Calculated properties

TaFeRu2 in Fm-3m by r2SCAN => spectral reflectance R(λ) at 450 nm 55 %, spectral reflectance R(λ) at 550 nm 50 %, spectral reflectance R(λ) at 633 nm 56 %, spectral reflectance R(λ) at 650 nm 57 %
NiRuTe4 in P21/c by r2SCAN => avg. Bader charge (Ni) 0.30 e, avg. Bader charge (Ru) -0.04 e, avg. Bader charge (Te) -0.07 e
Na3AlF6 in P21/c by r2SCAN => Pugh's ratio B/G 1.81, vl 5.79 km s⁻¹, S-wave velocity VS 3.26 km s⁻¹, mean sound speed 3.63 km s⁻¹, ΘD 478 K, amorphous limit of the lattice thermal conductivity 1.3 W/(m·K)
Ba2Ag2Au4Al in I4/mmm by r2SCAN => width of the energy range where the principal components of Re ε differ in sign 0.00 eV, avg. Im ε_inter for λ from 800 to 2500 nm 26
Sc2ZrCo in Pnma by r2SCAN => Zr quadrupolar coupling constant CQ (absolute value) 18.2 MHz, highest-frequency Zr NQR line 5.29 MHz, electric field gradient Vzz at Co 7.84 ×10²¹ V/m², η of the EFG at Co 0.97, Co quadrupolar coupling constant CQ (absolute value) 79.6 MHz, highest-frequency Co NQR line 15.4 MHz
Tl3PaNp2S6 in C2/m by r²SCAN+rVV10 => magnetic moment at the Pa site 1.11 μ_B, magnetic moment at the Np site 3.71 μ_B
Cs2Po2Se3 in C2/m by r²SCAN+rVV10 => shortest Po–Se distance 2.84 angstrom, shortest Cs–Se distance 3.61 angstrom
Ta2VRh9 in P4/mmm by r2SCAN => dNN(Rh–Rh) 2.66 angstrom, shortest V–Rh distance 2.66 angstrom, shortest Ta–Rh distance 2.71 angstrom